Simulation summary

Within PBEsol, a neutral Si vacancy (site 1 of 2) in GeSi2N4 in P21/m (28-atom cell, from the pure elements) is found to have a ΔE$_f$ of 11.8 eV.